Within PET-OMAD-S (machine-learned potential), LiIn5S4Se4 in P-42m (+1% uniaxial strain along [110]) is found to have an energy relative to the unstrained cell of 0.460 meV/atom and a uniaxial stress, positive in tension of 0.555 GPa. Within DFT-PBEsol, MgSc<sub>2</sub>GeN<sub>4</sub> in I-42m (-0.5% axial strain in the [100] direction) is found to have an energy relative to the unstrained cell of 0.090 meV/atom and a uniaxial stress, positive in tension of -0.396 GPa. Within r2SCAN+rVV10, C<sub>10</sub>H<sub>10</sub>F<sub>6</sub>ClN<sub>2</sub>P in C2/m (sheared by +3% between the [100] and [010] axes) is found to have an energy relative to the unstrained cell of 0.045 meV/atom and a shear stress of 0.045 GPa. Within PET-MAD-S 1.6 (machine-learned potential), SbGa<sub>3</sub>Se<sub>4</sub>Te<sub>2</sub> in Cm (under uniaxial strain of +1.6% in the [100] direction, other dimensions fixed) is found to have an energy relative to the unstrained cell of 1.154 meV/atom and a uniaxial stress, positive in tension of 0.728 GPa. MnRu<sub>3</sub> in Pmmn (+2.4% (001) biaxial strain, out-of-plane dimension fixed) was studied in PET-OMat-S (machine-learned potential), where its energy relative to the unstrained cell equals 24.05 meV/atom and its mean in-plane stress, positive in tension equals 11.42 GPa. Mg<sub>2</sub>SnSiN<sub>4</sub> in I-42m (+0.5% axial strain in the [001] direction) was studied in LAK, where its energy relative to the unstrained cell equals 0.113 meV/atom and its uniaxial stress, positive in tension equals 0.839 GPa. Within PET-OMAD-S (machine-learned potential), MgGeO<sub>3</sub> ilmenite (-1% axial strain in the [0001] direction) is found to have an energy relative to the unstrained cell of 0.729 meV/atom and a uniaxial stress, positive in tension of -2.402 GPa. V<sub>4</sub>Co<sub>5</sub>Sb<sub>5</sub> in I-4 (biaxial ε<sub>∥</sub> = +1%, (100) plane) was studied in DFT-PBEsol, where its energy relative to the unstrained cell equals 2.656 meV/atom and its mean in-plane stress, positive in tension equals 2.602 GPa. Within EAM (force field), TiPt<sub>8</sub> in I4/mmm (-1% axial strain in the [001] direction) is found to have an energy relative to the unstrained cell of 0.538 meV/atom and a uniaxial stress, positive in tension of -1.159 GPa. PaRu<sub>2</sub>In in Fm-3m (biaxial ε<sub>∥</sub> = -1.6%, (001) plane) was studied in DFT-PBEsol, where its energy relative to the unstrained cell equals 0.636 meV/atom and its mean in-plane stress, positive in tension equals -0.645 GPa. Mg<sub>2</sub>Ni<sub>3</sub>Si in R-3m (under uniaxial strain of -3% in the [0001] direction, other dimensions fixed) was studied in PET-MAD-S 1.6 (machine-learned potential), where its energy relative to the unstrained cell equals 10.54 meV/atom and its uniaxial stress, positive in tension equals -9.005 GPa. Within DFT-PBEsol, CaSb in P6<sub>3</sub>/mmc (biaxial ε<sub>∥</sub> = +4.5%, (0001) plane) (remark: doubtful: the k-mesh, or the interpolation on it, may be too coarse) is found to have an energy relative to the unstrained cell of 31.72 meV/atom and a mean in-plane stress, positive in tension of 3.151 GPa. Zr<sub>4</sub>Ti<sub>2</sub>BSb<sub>2</sub> in Amm2 (+2% (100) biaxial strain, out-of-plane dimension fixed) was studied in SevenNet-l3i5 (machine-learned potential), where its energy relative to the unstrained cell equals 10.84 meV/atom and its mean in-plane stress, positive in tension equals 4.320 GPa. SrFe<sub>2</sub>Se<sub>4</sub> in I4/m (biaxial ε<sub>∥</sub> = +2.4%, (001) plane) was studied in DFT-r2SCAN (remark: doubtful), where its energy relative to the unstrained cell equals 5.002 meV/atom and its mean in-plane stress, positive in tension equals 1.373 GPa. Within rVV10, C10H12N2O8S2 in P-1 (+2% biaxial strain in the (001) plane) is found to have an energy relative to the unstrained cell of 0.420 meV/atom and a mean in-plane stress, positive in tension of 0.316 GPa. ordered GaTe<sub>0.25</sub>Se<sub>0.75</sub> in P6<sub>3</sub>mc (+0.5% axial strain in the [1-100] direction) was studied in PET-OMAD-S+D3(BJ) (machine-learned potential), where its energy relative to the unstrained cell equals 0.150 meV/atom and its uniaxial stress, positive in tension equals 0.390 GPa. URe2 in Cmcm (+2% biaxial strain in the (001) plane) was studied in MACE-MPA-0 (machine-learned potential), where its energy relative to the unstrained cell equals 13.85 meV/atom and its mean in-plane stress, positive in tension equals 5.971 GPa. Co<sub>7</sub>Ni<sub>5</sub> in Pmm2 (under uniaxial strain of +3% in the [001] direction, other dimensions fixed) was studied in MACE-MPA-0 (machine-learned potential), where its energy relative to the unstrained cell equals 9.099 meV/atom and its uniaxial stress, positive in tension equals 8.645 GPa. Ru2CuAl6 in C2/c (-1.5% uniaxial strain along [010]) was studied in PET-OMat-S (machine-learned potential), where its energy relative to the unstrained cell equals 0.784 meV/atom and its uniaxial stress, positive in tension equals -0.791 GPa. Within DFT-PBEsol, orthorhombic CeRu₂CP in Cmcm (under biaxial strain of +0.75% in the (001) plane) is found to have an energy relative to the unstrained cell of 1.720 meV/atom and a mean in-plane stress, positive in tension of 2.595 GPa. Within PET-OMat-S (machine-learned potential), ordered CdS<sub>0.6</sub>Se<sub>0.4</sub> in Immm (sheared by +2.25% between the [001] and [100] axes) is found to have an energy relative to the unstrained cell of 1.222 meV/atom and a shear stress of 0.780 GPa. Hf2Ti2MoIr3 in I-4m2 (+0.5% biaxial strain in the (001) plane) was studied in DFT-r2SCAN, where its energy relative to the unstrained cell equals 0.913 meV/atom and its mean in-plane stress, positive in tension equals 2.034 GPa. Ta<sub>4</sub>FeP in P4/mcc (biaxial ε<sub>∥</sub> = +1.2%, (001) plane) was studied in SevenNet-l3i5 (machine-learned potential), where its energy relative to the unstrained cell equals 2.572 meV/atom and its mean in-plane stress, positive in tension equals 2.183 GPa. Within PET-OMat-S (machine-learned potential), Pb<sub>7</sub>SSe<sub>5</sub>Te in R3m (-1.5% axial strain in the [0001] direction) is found to have an energy relative to the unstrained cell of 0.755 meV/atom and a uniaxial stress, positive in tension of -0.527 GPa.